At the DFT-HSE06 level, tetragonal ZnCdMn₂O₄ in No. 121 (remark: not the ground state; doubtful) shows a calculated band gap of 0.43 eV.

At the DD-r2SCANH level, rhombohedral Cd₅SSeTe₃ in No. 160 ([0001] axis strained uniaxially by -1.6%) shows a calculated band gap of 1.37 eV.